Relaxed structures from a DFT study of La in place of Hf at the 180° domain wall on (010) in polar orthorhombic (Pca21) HfO2

They can include metastable forms and reference structures, such as a clean host or a free molecule. Learned potentials proposed many of the starting structures, and made any amorphous part.

The defect with the wall at one place (Hf55LaO112, charge -1), relaxed in r2SCAN+rVV10:
168
Lattice="5.1112 5.1266 0 -5.1112 5.1266 0 0.0002 0.0001 34.3494" pbc="T T T"
O -1.322 1.351 0.281
O -3.877 6.34 0.281
O 1.234 6.34 0.28
O -1.322 6.479 0.281
Hf 0.013 2.743 1.133
Hf -2.543 4.948 1.133
Hf 2.568 4.947 1.133
Hf 0.013 7.87 1.133
O -3.182 3.195 2.068
O 1.929 3.195 2.068
O -0.627 4.495 2.068
O -0.628 9.621 2.068
O -0.606 1.93 2.867
O -3.162 5.759 2.867
O 1.949 5.759 2.867
O -0.606 7.057 2.867
Hf 0.039 0.175 3.779
Hf 0.039 5.302 3.779
Hf -2.517 7.513 3.778
Hf 2.594 7.513 3.778
O -1.243 3.8 4.674
O -3.799 3.887 4.674
O 1.313 3.887 4.674
O -1.243 8.926 4.674
O 1.315 1.323 5.146
O -1.241 6.363 5.146
O 3.871 6.363 5.146
O 1.315 6.45 5.146
Hf 0.043 2.738 6.029
Hf -2.513 4.948 6.029
Hf 2.599 4.948 6.029
Hf 0.043 7.865 6.03
O -3.15 3.194 6.952
O 1.961 3.194 6.952
O -0.595 4.492 6.953
O -0.595 9.618 6.952
O -0.602 1.93 7.753
O -3.158 5.754 7.754
O 1.953 5.754 7.753
O -0.602 7.057 7.753
Hf 0.042 0.176 8.675
Hf 0.041 5.302 8.675
Hf -2.514 7.508 8.675
Hf 2.597 7.508 8.675
O 1.268 3.775 9.54
O -1.287 3.908 9.541
O 3.824 3.908 9.54
O 1.268 8.901 9.54
O 1.302 1.342 10.031
O -1.254 6.34 10.03
O 3.858 6.34 10.03
O 1.302 6.468 10.031
Hf -0.024 2.738 10.911
Hf -2.58 4.943 10.911
Hf 2.532 4.943 10.91
Hf -0.024 7.864 10.911
O -1.935 3.187 11.819
O 3.175 3.186 11.817
O 0.622 4.492 11.819
O 0.62 9.62 11.818
O 0.619 1.923 12.619
O -1.935 5.757 12.617
O 3.179 5.757 12.617
O 0.621 7.048 12.617
Hf -0.018 0.169 13.557
Hf -0.018 5.296 13.557
Hf -2.574 7.51 13.556
Hf 2.538 7.507 13.556
O 1.262 3.793 14.435
O -1.294 3.885 14.431
O 3.815 3.886 14.426
O 1.263 8.917 14.426
O -1.285 1.32 14.899
O -3.839 6.356 14.895
O -1.285 6.448 14.894
O 1.273 6.35 14.893
Hf -0.01 2.728 15.811
Hf -2.571 4.944 15.811
Hf 2.549 4.945 15.815
Hf -0.01 7.86 15.809
O -1.906 3.197 16.718
O 0.662 4.464 16.736
O -1.903 8.322 16.719
O 0.632 9.615 16.706
O 0.66 1.903 17.498
O -1.87 5.773 17.486
O 3.233 5.753 17.51
O 0.688 7.014 17.472
Hf 0.027 0.152 18.477
Hf 0.015 5.304 18.451
Hf -2.545 7.508 18.455
Hf 2.59 7.496 18.455
O 1.325 8.915 19.214
O 1.302 3.804 19.339
O -1.248 3.866 19.308
O 3.849 3.864 19.345
O -3.789 6.366 19.772
O 1.294 6.385 19.791
O -1.258 6.455 19.783
O -1.255 1.289 19.853
Hf 0.014 2.749 20.709
Hf -2.489 4.93 20.701
Hf 2.514 4.945 20.725
Hf 0.022 7.86 20.696
O -4.304 4.443 21.423
O 0.558 4.569 21.575
O -1.851 3.198 21.683
O -1.778 8.452 21.744
O 0.791 2.053 22.352
O -1.931 5.794 22.431
O 2.835 5.805 22.467
O 0.528 7.165 22.511
La -0.077 0.085 23.287
Hf -0.023 5.316 23.377
Hf -2.572 7.522 23.424
Hf 2.485 7.551 23.426
O 1.21 3.827 24.29
O -1.31 3.922 24.315
O 3.69 3.807 24.471
O 1.297 8.83 24.489
O 1.193 6.341 24.785
O -1.302 6.421 24.778
O 3.698 6.528 24.834
O 1.304 1.336 24.866
Hf -0.047 2.745 25.668
Hf -2.596 4.968 25.693
Hf 2.475 4.967 25.699
Hf -0.07 7.834 25.727
O 3.187 3.241 26.733
O -1.896 3.263 26.696
O 0.626 4.473 26.657
O 0.612 9.613 26.665
O 0.588 1.933 27.437
O -1.93 5.795 27.423
O 3.156 5.788 27.427
O 0.631 7.036 27.432
Hf -0.073 0.181 28.333
Hf -0.064 5.299 28.344
Hf 2.506 7.53 28.34
Hf -2.631 7.519 28.357
O 1.217 3.804 29.273
O -1.332 3.906 29.283
O 3.776 3.905 29.287
O 1.222 8.927 29.265
O 1.2 1.231 29.738
O 1.206 6.363 29.733
O -1.347 6.46 29.733
O 3.759 6.469 29.733
Hf -0.068 2.74 30.606
Hf -2.625 4.957 30.605
Hf 2.488 4.961 30.604
Hf -0.065 7.869 30.599
O -1.976 3.206 31.554
O 3.133 3.205 31.552
O 0.582 4.488 31.555
O 0.584 9.612 31.555
O 3.14 5.757 32.35
O 0.581 7.064 32.348
O 0.58 1.938 32.351
O -1.974 5.756 32.35
Hf -0.06 0.181 33.25
Hf -0.061 5.309 33.249
Hf -2.616 7.512 33.248
Hf 2.494 7.511 33.249
O -1.288 3.783 34.138
O -3.844 3.909 34.139
O 1.267 3.91 34.139
O -1.288 8.91 34.138

The defect with the wall at one place (Hf55LaO112, charge -1), relaxed in r2SCAN+rVV10:
168
Lattice="5.1112 5.1266 0 -5.1112 5.1266 0 0.0002 0.0001 34.3494" pbc="T T T"
O -1.242 1.341 0.227
O -3.798 6.339 0.226
O 1.313 6.339 0.226
O -1.242 6.467 0.227
Hf 0.084 2.737 1.107
Hf -2.472 4.942 1.106
Hf 2.639 4.942 1.107
Hf 0.084 7.863 1.107
O -3.115 3.185 2.013
O 1.995 3.186 2.015
O -0.562 4.491 2.015
O -0.56 9.619 2.014
O -0.56 1.921 2.815
O -3.12 5.756 2.812
O 1.994 5.756 2.813
O -0.562 7.046 2.813
Hf 0.078 0.168 3.753
Hf 0.078 5.294 3.753
Hf -2.478 7.505 3.752
Hf 2.634 7.508 3.752
O -1.202 3.791 4.631
O -3.755 3.884 4.622
O 1.354 3.884 4.627
O -1.203 8.916 4.622
O -1.212 1.228 5.091
O -1.213 6.349 5.088
O -3.767 6.446 5.095
O 1.345 6.447 5.09
Hf 0.07 2.727 6.007
Hf -2.489 4.944 6.011
Hf 2.631 4.943 6.007
Hf 0.07 7.858 6.005
O -3.149 3.195 6.915
O 1.965 3.196 6.915
O -0.603 4.463 6.932
O -0.572 9.613 6.902
O -0.601 1.902 7.694
O -3.173 5.752 7.705
O 1.93 5.772 7.681
O -0.628 7.013 7.668
Hf 0.046 5.303 8.647
Hf 0.033 0.151 8.673
Hf -2.529 7.495 8.651
Hf 2.605 7.507 8.651
O -1.264 8.914 9.411
O -1.242 3.803 9.535
O -3.788 3.864 9.541
O 1.308 3.866 9.505
O -3.796 6.415 10.048
O -1.234 6.384 9.987
O 3.85 6.364 9.968
O 1.318 6.454 9.979
Hf 0.047 2.749 10.905
Hf -2.454 4.944 10.921
Hf 2.55 4.929 10.898
Hf 0.038 7.86 10.892
O 4.363 4.441 11.622
O -0.499 4.567 11.772
O 1.91 3.198 11.88
O -3.275 3.326 11.942
O -0.732 2.051 12.547
O 1.99 5.794 12.627
O -2.775 5.805 12.662
O -0.468 7.163 12.706
La -4.973 5.211 13.483
Hf 0.084 5.315 13.574
Hf 2.633 7.521 13.621
Hf -2.424 7.551 13.623
O -1.149 3.826 14.487
O 1.371 3.921 14.512
O -3.629 3.806 14.668
O -1.236 8.829 14.685
O -1.132 6.34 14.98
O 1.363 6.42 14.974
O -3.637 6.528 15.03
O -1.243 1.335 15.062
Hf 0.108 2.744 15.864
Hf -2.414 4.967 15.896
Hf 2.657 4.967 15.889
Hf 0.131 7.833 15.923
O -3.126 3.241 16.929
O 1.956 3.263 16.892
O -0.565 4.472 16.853
O -0.551 9.613 16.862
O -0.527 1.932 17.633
O -3.096 5.787 17.623
O 1.991 5.794 17.619
O -0.57 7.035 17.629
Hf 0.134 0.18 18.529
Hf 0.124 5.298 18.54
Hf -2.445 7.529 18.536
Hf 2.692 7.518 18.553
O -1.157 3.804 19.469
O -3.716 3.904 19.483
O 1.393 3.905 19.479
O -1.161 8.927 19.461
O -1.14 1.23 19.935
O -1.146 6.362 19.929
O -3.698 6.468 19.929
O 1.407 6.459 19.929
Hf 0.128 2.739 20.802
Hf -2.428 4.96 20.8
Hf 2.685 4.955 20.801
Hf 0.125 7.868 20.795
O -3.072 3.204 21.748
O 2.037 3.205 21.75
O -0.521 4.487 21.75
O -0.523 9.611 21.751
O -0.519 1.937 22.547
O -3.079 5.755 22.546
O 2.035 5.755 22.547
O -0.52 7.064 22.545
Hf 0.12 0.18 23.446
Hf 0.121 5.308 23.445
Hf -2.434 7.51 23.446
Hf 2.677 7.511 23.445
O -3.763 3.782 24.334
O 1.348 3.781 24.334
O -1.207 3.909 24.335
O -1.207 9.035 24.335
O -1.174 1.212 24.826
O -1.174 6.339 24.826
O -3.729 6.477 24.826
O 1.382 6.478 24.826
Hf 0.048 2.742 25.678
Hf -2.508 4.946 25.678
Hf 2.603 4.947 25.678
Hf 0.048 7.869 25.679
O -1.869 3.193 26.613
O -4.424 4.494 26.613
O 0.687 4.494 26.613
O -1.869 8.32 26.613
O 0.665 1.929 27.413
O -1.889 5.758 27.412
O 3.222 5.757 27.413
O 0.666 7.056 27.413
Hf 0.021 0.174 28.324
Hf 0.021 5.301 28.324
Hf -2.534 7.512 28.324
Hf 2.577 7.512 28.324
O 1.303 3.799 29.219
O -1.253 3.886 29.22
O 3.859 3.886 29.22
O 1.303 8.925 29.219
O -1.255 1.322 29.692
O -3.811 6.362 29.691
O -1.255 6.449 29.692
O 1.3 6.362 29.692
Hf 0.017 2.737 30.575
Hf -2.539 4.947 30.575
Hf 2.572 4.947 30.575
Hf 0.017 7.863 30.575
O -1.901 3.192 31.498
O -4.456 4.49 31.498
O 0.655 4.49 31.498
O -1.901 8.319 31.498
O 0.662 1.929 32.299
O -1.893 5.753 32.299
O 3.218 5.753 32.299
O 0.662 7.056 32.299
Hf 0.019 0.174 33.221
Hf 0.019 5.301 33.221
Hf -2.537 7.506 33.22
Hf 2.574 7.506 33.221
O -1.208 3.773 34.085
O -3.764 3.907 34.085
O 1.347 3.906 34.086
O -1.208 8.9 34.085

The defect with the wall at one place (Hf55LaO112, charge -1), relaxed in r2SCAN+rVV10:
168
Lattice="5.1112 5.1266 0 -5.1112 5.1266 0 0.0002 0.0001 34.3494" pbc="T T T"
O -1.3 1.346 0.257
O -3.856 6.338 0.257
O 1.255 6.338 0.257
O -1.3 6.472 0.257
Hf 0.032 2.74 1.122
Hf -2.523 4.943 1.121
Hf 2.588 4.943 1.121
Hf 0.032 7.866 1.122
O -3.161 3.188 2.043
O 1.95 3.188 2.043
O -0.606 4.494 2.043
O -0.606 9.62 2.043
O -0.591 1.924 2.843
O -3.147 5.757 2.843
O 1.964 5.757 2.843
O -0.591 7.05 2.843
Hf 0.053 0.171 3.768
Hf 0.053 5.297 3.768
Hf -2.502 7.509 3.767
Hf 2.609 7.509 3.767
O -1.224 3.795 4.65
O -3.78 3.884 4.65
O 1.331 3.884 4.65
O -1.224 8.921 4.649
O -1.228 1.234 5.122
O -3.783 6.445 5.122
O -1.228 6.36 5.122
O 1.328 6.445 5.121
Hf 0.059 2.735 6.019
Hf -2.496 4.943 6.019
Hf 2.615 4.943 6.018
Hf 0.06 7.861 6.019
O -3.132 3.186 6.927
O 1.977 3.187 6.928
O -0.579 4.49 6.928
O -0.577 9.617 6.927
O -0.591 1.924 7.731
O -3.148 5.752 7.729
O 1.963 5.752 7.727
O -0.592 7.051 7.729
Hf 0.052 0.171 8.664
Hf 0.052 5.298 8.664
Hf -2.503 7.505 8.664
Hf 2.608 7.502 8.663
O 1.278 3.771 9.519
O -1.277 3.905 9.517
O 3.831 3.907 9.511
O 1.278 8.894 9.511
O 1.312 1.338 10.007
O -1.245 6.336 10.005
O 3.867 6.337 10.01
O 1.312 6.461 10.005
Hf -0.012 2.733 10.899
Hf -2.572 4.938 10.899
Hf 2.547 4.939 10.903
Hf -0.012 7.864 10.897
O -1.929 3.176 11.785
O 0.638 4.483 11.802
O -1.927 8.301 11.785
O 0.611 9.632 11.774
O 0.626 1.919 12.604
O 3.2 5.735 12.614
O -1.902 5.755 12.591
O 0.653 7.029 12.578
Hf 0.006 5.305 13.537
Hf -2.553 7.505 13.54
Hf 2.581 7.493 13.54
Hf 0.018 0.154 13.562
O 1.321 8.92 14.293
O 1.297 3.808 14.419
O -1.254 3.86 14.389
O 3.843 3.858 14.425
O -1.259 1.285 14.94
O -3.794 6.368 14.86
O 1.291 6.387 14.879
O -1.263 6.451 14.871
Hf 0.01 2.748 15.791
Hf -2.495 4.928 15.783
Hf 2.511 4.944 15.808
Hf 0.018 7.859 15.778
O -4.312 4.444 16.502
O 0.553 4.568 16.656
O -1.856 3.197 16.765
O -1.782 8.45 16.826
O 0.785 2.053 17.437
O -1.936 5.791 17.514
O 2.831 5.802 17.55
O 0.524 7.165 17.594
La -0.078 0.083 18.37
Hf -0.025 5.315 18.46
Hf -2.575 7.521 18.506
Hf 2.483 7.549 18.509
O 1.208 3.825 19.373
O -1.311 3.92 19.397
O 3.688 3.805 19.554
O 1.297 8.828 19.572
O 1.304 1.335 19.949
O 1.192 6.339 19.866
O -1.303 6.42 19.859
O 3.697 6.527 19.916
Hf -0.047 2.743 20.751
Hf -2.595 4.966 20.776
Hf 2.475 4.966 20.781
Hf -0.07 7.832 20.809
O 0.63 4.469 21.741
O 0.616 9.61 21.749
O 3.191 3.242 21.817
O -1.892 3.263 21.78
O 0.59 1.93 22.518
O -1.928 5.794 22.504
O 3.159 5.787 22.507
O 0.634 7.033 22.513
Hf -0.072 0.179 23.415
Hf -0.063 5.296 23.426
Hf -2.631 7.518 23.439
Hf 2.506 7.529 23.421
O 1.219 3.8 24.361
O -1.33 3.907 24.37
O 3.778 3.907 24.374
O 1.224 8.922 24.353
O 1.201 1.223 24.817
O 1.208 6.355 24.812
O -1.345 6.465 24.812
O 3.76 6.473 24.812
Hf -0.062 2.735 25.692
Hf -2.619 4.957 25.691
Hf 2.494 4.962 25.69
Hf -0.059 7.864 25.685
O -1.944 3.222 26.66
O 3.165 3.221 26.658
O 0.614 4.468 26.66
O 0.616 9.593 26.66
O 0.603 1.915 27.417
O -1.952 5.774 27.416
O 3.162 5.775 27.416
O 0.603 7.042 27.414
Hf -0.061 0.173 28.337
Hf -0.062 5.301 28.337
Hf -2.617 7.516 28.336
Hf 2.493 7.516 28.337
O 1.224 3.796 29.252
O -1.331 3.893 29.252
O 3.78 3.893 29.252
O 1.224 8.922 29.253
O 1.215 1.232 29.715
O 1.215 6.358 29.714
O -1.34 6.457 29.715
O 3.771 6.456 29.715
Hf -0.06 2.736 30.593
Hf -2.615 4.951 30.593
Hf 2.496 4.951 30.593
Hf -0.06 7.863 30.594
O -1.968 3.2 31.529
O 3.143 3.2 31.53
O 0.588 4.487 31.53
O 0.588 9.613 31.53
O 0.597 1.933 32.327
O -1.957 5.753 32.327
O 3.153 5.753 32.327
O 0.598 7.059 32.327
Hf -0.043 0.178 33.239
Hf -0.043 5.304 33.239
Hf -2.598 7.507 33.239
Hf 2.513 7.507 33.239
O -1.267 3.776 34.114
O -3.823 3.907 34.115
O 1.288 3.907 34.115
O -1.267 8.903 34.114

The defect with the wall at one place (Hf55LaO112, charge -1), relaxed in r2SCAN+rVV10:
168
Lattice="5.1112 5.1266 0 -5.1112 5.1266 0 0.0002 0.0001 34.3494" pbc="T T T"
O -1.294 1.345 0.257
O -3.849 6.337 0.257
O 1.262 6.337 0.257
O -1.294 6.472 0.257
Hf 0.039 2.739 1.123
Hf -2.516 4.942 1.122
Hf 2.595 4.942 1.122
Hf 0.039 7.866 1.123
O -3.156 3.188 2.045
O 1.955 3.188 2.045
O -0.601 4.492 2.045
O -0.601 9.618 2.045
O -0.584 1.921 2.842
O -3.14 5.757 2.842
O 1.971 5.757 2.842
O -0.584 7.048 2.842
Hf 0.064 0.169 3.768
Hf 0.064 5.295 3.768
Hf -2.492 7.509 3.768
Hf 2.619 7.509 3.768
O -1.213 3.79 4.655
O -3.769 3.886 4.657
O 1.342 3.886 4.656
O -1.213 8.917 4.657
O -1.217 1.227 5.12
O -3.772 6.449 5.12
O -1.217 6.354 5.12
O 1.339 6.449 5.12
Hf 0.067 2.731 6.023
Hf -2.488 4.945 6.023
Hf 2.623 4.945 6.023
Hf 0.068 7.857 6.024
O -0.591 4.474 6.949
O -3.147 3.202 6.952
O 1.962 3.203 6.952
O -0.595 9.598 6.953
O -0.599 1.902 7.714
O -3.154 5.774 7.713
O 1.96 5.772 7.715
O -0.596 7.028 7.716
Hf 0.07 0.167 8.67
Hf 0.072 5.289 8.672
Hf -2.485 7.509 8.672
Hf 2.625 7.509 8.674
O -1.197 3.785 9.542
O -3.761 3.888 9.539
O 1.355 3.884 9.548
O -1.201 8.913 9.554
O -1.208 1.227 10.015
O -3.766 6.446 10.008
O -1.207 6.356 10.012
O 1.346 6.437 10.011
Hf 0.076 2.726 10.931
Hf -2.474 4.939 10.922
Hf 2.639 4.938 10.926
Hf 0.087 7.861 10.927
O -3.075 3.154 11.78
O 1.981 3.187 11.822
O -0.559 4.483 11.827
O -0.559 9.609 11.844
O -0.567 1.905 12.642
O 1.966 5.739 12.629
O -3.134 5.75 12.61
O -0.585 7.038 12.615
Hf 2.631 7.485 13.548
Hf 0.073 0.154 13.611
Hf 0.055 5.301 13.567
Hf -2.498 7.507 13.556
O 1.311 8.863 14.287
O 1.29 3.785 14.43
O -1.266 3.896 14.404
O 3.83 3.886 14.428
O 1.333 1.365 14.879
O -1.245 6.352 14.899
O 1.314 6.475 14.907
O 3.866 6.327 14.966
Hf -0.014 2.755 15.8
Hf -2.525 4.926 15.792
Hf 2.491 4.942 15.816
Hf -0.006 7.861 15.775
O -4.415 4.52 16.413
O 0.512 4.59 16.646
O -1.922 3.186 16.751
O 3.277 3.297 16.81
O 0.724 2.083 17.474
O -1.99 5.772 17.536
O 2.799 5.78 17.575
O 0.496 7.201 17.606
La 5.036 5.199 18.368
Hf -0.036 5.324 18.462
Hf -2.597 7.524 18.509
Hf 2.48 7.538 18.519
O 1.202 3.837 19.377
O -1.312 3.916 19.392
O 3.682 3.8 19.549
O 1.298 8.829 19.575
O 1.187 6.343 19.869
O -1.308 6.42 19.859
O 3.7 6.518 19.919
O 1.299 1.334 19.955
Hf -0.05 2.743 20.751
Hf -2.596 4.967 20.776
Hf 2.474 4.966 20.781
Hf -0.074 7.833 20.81
O 0.627 4.47 21.742
O 0.613 9.611 21.749
O 3.188 3.243 21.816
O -1.894 3.263 21.777
O 0.588 1.932 22.52
O -1.929 5.794 22.504
O 3.156 5.787 22.509
O 0.631 7.035 22.514
Hf -0.073 0.18 23.415
Hf -0.063 5.297 23.427
Hf -2.631 7.518 23.439
Hf 2.506 7.529 23.422
O 1.219 3.8 24.362
O -1.33 3.907 24.369
O 3.778 3.907 24.374
O 1.224 8.923 24.353
O 1.202 1.223 24.818
O 1.208 6.356 24.812
O -1.345 6.465 24.812
O 3.76 6.474 24.813
Hf -0.061 2.735 25.692
Hf -2.618 4.958 25.691
Hf 2.496 4.963 25.691
Hf -0.058 7.865 25.685
O -1.942 3.223 26.66
O 3.168 3.222 26.659
O 0.616 4.468 26.66
O 0.618 9.593 26.66
O 0.606 1.915 27.416
O -1.949 5.775 27.416
O 3.166 5.776 27.415
O 0.607 7.042 27.414
Hf -0.058 0.174 28.338
Hf -0.059 5.302 28.337
Hf -2.614 7.517 28.337
Hf 2.497 7.516 28.338
O 1.228 3.796 29.252
O -1.328 3.893 29.252
O 3.784 3.893 29.252
O 1.228 8.922 29.253
O 1.219 1.232 29.715
O 1.219 6.358 29.714
O -1.337 6.457 29.714
O 3.775 6.456 29.715
Hf -0.055 2.736 30.594
Hf -2.611 4.951 30.594
Hf 2.5 4.951 30.594
Hf -0.055 7.863 30.595
O -1.963 3.2 31.53
O 3.148 3.2 31.53
O 0.593 4.487 31.53
O 0.594 9.613 31.53
O 0.603 1.932 32.327
O -1.951 5.753 32.327
O 3.159 5.753 32.327
O 0.604 7.059 32.327
Hf -0.036 0.177 33.24
Hf -0.036 5.304 33.24
Hf -2.592 7.507 33.239
Hf 2.519 7.507 33.239
O -1.261 3.776 34.115
O -3.816 3.907 34.115
O 1.295 3.907 34.115
O -1.26 8.902 34.115

The defect with the wall at one place (Hf55LaO112, charge -1), relaxed in r2SCAN+rVV10:
168
Lattice="5.1112 5.1266 0 -5.1112 5.1266 0 0.0002 0.0001 34.3494" pbc="T T T"
O -1.245 1.346 0.252
O -3.8 6.34 0.251
O 1.311 6.34 0.251
O -1.245 6.473 0.252
Hf 0.085 2.74 1.118
Hf -2.471 4.945 1.117
Hf 2.64 4.945 1.117
Hf 0.085 7.866 1.118
O -3.114 3.191 2.039
O 1.997 3.191 2.04
O -0.559 4.493 2.039
O -0.559 9.619 2.039
O -0.548 1.925 2.838
O -3.104 5.757 2.837
O 2.007 5.757 2.837
O -0.548 7.052 2.837
Hf 0.094 0.171 3.763
Hf 0.095 5.298 3.763
Hf -2.461 7.51 3.763
Hf 2.65 7.51 3.763
O -1.186 3.793 4.651
O -3.742 3.888 4.65
O 1.369 3.887 4.651
O -1.186 8.92 4.651
O -1.191 1.228 5.115
O -1.191 6.354 5.114
O -3.746 6.453 5.114
O 1.365 6.452 5.114
Hf 0.09 2.732 6.018
Hf -2.466 4.947 6.017
Hf 2.645 4.948 6.018
Hf 0.09 7.858 6.018
O -3.132 3.206 6.946
O 1.979 3.207 6.948
O -0.579 4.471 6.948
O -0.576 9.599 6.947
O -0.584 1.904 7.709
O -3.144 5.774 7.706
O 1.97 5.774 7.707
O -0.586 7.029 7.706
Hf 0.08 0.165 8.665
Hf 0.08 5.292 8.666
Hf -2.477 7.508 8.665
Hf 2.636 7.511 8.665
O -1.195 3.786 9.55
O -3.748 3.891 9.54
O 1.36 3.89 9.546
O -1.196 8.911 9.54
O -1.205 1.226 10.002
O -1.206 6.346 9.999
O -3.759 6.448 10.006
O 1.352 6.45 10.001
Hf 0.079 2.726 10.923
Hf -2.48 4.945 10.926
Hf 2.64 4.943 10.923
Hf 0.079 7.859 10.92
O -3.14 3.195 11.831
O 1.976 3.195 11.83
O -0.593 4.463 11.849
O -0.563 9.613 11.819
O -0.591 1.9 12.609
O -3.164 5.753 12.621
O 1.939 5.773 12.596
O -0.62 7.011 12.582
Hf 0.046 0.15 13.59
Hf 0.057 5.304 13.562
Hf -2.518 7.494 13.565
Hf 2.616 7.507 13.565
O -1.252 8.914 14.323
O -1.23 3.804 14.448
O 1.32 3.863 14.412
O -3.775 3.861 14.457
O -1.219 6.388 14.904
O 3.864 6.37 14.886
O 1.332 6.453 14.896
O -3.781 6.408 14.966
Hf 0.065 2.747 15.817
Hf -2.432 4.942 15.834
Hf 2.568 4.924 15.804
Hf 0.053 7.862 15.809
O 4.396 4.459 16.523
O -0.465 4.573 16.667
O 1.953 3.179 16.762
O -3.249 3.325 16.856
O -0.69 2.065 17.48
O 1.999 5.774 17.537
O -2.722 5.799 17.59
O -0.442 7.184 17.636
La -4.916 5.207 18.385
Hf 0.07 5.32 18.483
Hf 2.642 7.479 18.526
Hf -2.413 7.568 18.531
O 1.317 3.818 19.371
O -1.201 3.918 19.397
O -1.265 8.962 19.532
O 1.46 8.787 19.598
O -1.155 6.345 19.905
O 1.338 6.395 19.875
O -1.243 1.296 19.952
O -3.632 6.552 19.959
Hf 0.06 2.746 20.749
Hf -2.472 4.956 20.786
Hf 2.6 4.96 20.784
Hf 0.055 7.832 20.809
O -4.404 4.506 21.729
O 0.724 4.483 21.731
O -1.789 3.247 21.777
O -1.822 8.355 21.794
O 0.684 1.938 22.523
O -1.842 5.78 22.527
O 3.238 5.772 22.53
O 0.722 7.046 22.527
Hf 0.028 0.182 23.412
Hf 0.039 5.297 23.426
Hf -2.529 7.518 23.434
Hf 2.607 7.526 23.428
O -3.788 3.802 24.346
O 1.319 3.803 24.357
O -1.23 3.904 24.369
O 3.878 3.902 24.367
O -1.248 1.343 24.816
O -3.809 6.356 24.816
O 1.308 6.36 24.816
O -1.245 6.464 24.815
Hf 0.036 2.738 25.689
Hf -2.522 4.959 25.685
Hf 2.592 4.96 25.685
Hf 0.038 7.867 25.681
O -1.856 3.221 26.655
O -4.407 4.471 26.654
O 0.705 4.472 26.656
O -1.856 8.347 26.654
O 0.686 1.917 27.416
O -1.87 5.776 27.414
O 3.245 5.777 27.413
O 0.685 7.044 27.413
Hf 0.02 0.174 28.333
Hf 0.019 5.302 28.332
Hf -2.536 7.518 28.332
Hf 2.574 7.517 28.332
O 1.302 3.797 29.248
O -1.254 3.894 29.247
O 3.857 3.895 29.248
O 1.301 8.923 29.248
O -1.263 1.33 29.711
O -3.819 6.36 29.711
O 1.292 6.361 29.71
O -1.263 6.457 29.711
Hf 0.014 2.738 30.587
Hf -2.541 4.952 30.587
Hf 2.569 4.952 30.588
Hf 0.014 7.865 30.588
O -1.899 3.199 31.524
O -4.454 4.489 31.525
O 0.657 4.49 31.525
O -1.899 8.326 31.524
O 0.66 1.934 32.322
O -1.895 5.755 32.322
O 3.216 5.755 32.323
O 0.66 7.06 32.323
Hf 0.017 0.178 33.233
Hf 0.017 5.304 33.233
Hf -2.539 7.509 33.233
Hf 2.572 7.509 33.233
O -1.211 3.778 34.11
O -3.767 3.908 34.11
O 1.344 3.908 34.111
O -1.211 8.905 34.11
